At the PET-OMat-S (machine-learned potential) level, LaBa2SbO6 (space group R-3, no. 148) ((0001) biaxial strain, ε∥ = +2%, ε⊥ = 0) (remark: without LO-TO splitting) shows a highest Γ-point phonon frequency of 637 1/cm.

According to DFT (PBEsol), ordered SnS0.2Se0.8 (space group R-3m, no. 166) ((0001) in-plane biaxial strain of -1%) has an energy relative to the unstrained structure of 1.348 meV per atom and a direction-averaged in-plane stress σip (positive for tension) of -0.809 GPa.

According to SCAN, HfRhGe (space group P-62m) has a N(E) within ~0.2 eV of EF of 0.574 states/eV per atom.

At the DFT (PBE) level, Hf2ZrTiO8 (space group C222) shows a V/N of 13.6 Å³/atom.

According to DFT-LDA, Ca2ScTe3F (space group I4mm) (at 3 GPa) has a theoretical minimum direct band gap of 0.527 eV.

According to SevenNet-0 (machine-learned potential), Ba3CaMg2B3O9F3 (space group R3) has a C44 of 25.02 GPa, a Poisson's ratio (Hill) of 0.353, an isotropic aggregate VP of 5.149 km s⁻¹, a transverse wave speed cT in a polycrystalline solid of 2.455 km s⁻¹ and a θD^el of 336.5 K.

According to PET-OMAD-S (machine-learned potential), Sc3AlN4 (space group Cmmm) (+0.8% biaxial strain in the (001) plane) (remark: without LO-TO splitting) has a highest Γ-point phonon frequency of 694 1/cm.

At the DFT (PBEsol) level, LaOI (space group P4/nmm) shows a static dielectric constant κ of 12.4.

According to DFT (PBE), ordered AlP0.5As0.25Sb0.25 (space group R3m, no. 160) (in the unit cell of Ga4P2AsSb) has an average nearest-neighbor distance ⟨dNN⟩ of 2.442 Å and an average distance from the Al site to its 4 nearest neighbors of 2.493 Å.

At the B3LYP level, TiSi2O6 (space group C222) (at 3 GPa) shows a theoretical band gap of 6.34 eV.

At the DFT (r2SCAN) level, Ta2W3C2N3 (space group P3m1) shows a N(E) within ~0.2 eV of EF of 0.164 states/eV per atom.

At the PBE+D3(BJ) level, FeCuPCl (space group Pmm2, no. 25) shows a ΔEf of -0.06 eV per atom.

At the MACE-MPA-0 (machine-learned potential) level, LaCeBr6 (space group P-6) (-1.5% uniaxial strain along [0001]) shows an energy relative to the unstrained structure of 0.590 meV per atom and a stress along the uniaxial loading direction (positive for tension) of -0.395 GPa.

According to DFT (r2SCAN), IrVSr2O6 (space group C2/m, no. 12) has a largest atomic spin magnetic moment of 0.000 Bohr magnetons.

According to SevenNet-0 (machine-learned potential), CuCd2GeO4 (space group Cm, no. 8) has a lowest optical-branch frequency at the BZ center (negative for an imaginary mode) of 29.00 1/cm.

According to DFT (PBE), MnCd3Se4 (space group Pmm2, no. 25) (remark: doubtful: it includes the strain energy of another functional's geometry) has a ΔEf of -0.54 eV per atom.